First-principles data

r2SCAN+rVV10 predicts that orthorhombic As4CdZn (space group F222) has a magnetic moment per atom of 0.00 μB per atom.
r2SCAN+U gives orthorhombic CuMnO6Pt2 (space group Cmmm) a magnetic moment per atom of 0.00 μB per atom.
r2SCAN+rVV10 predicts that orthorhombic Cu3S3SeV (space group Pmn2_1) has a magnetic moment per atom of 0.00 μB per atom.
DFT (r2SCAN) gives Cu3BeS4 (space group I-42m) a magnetic moment per atom of 0.00 μB per atom.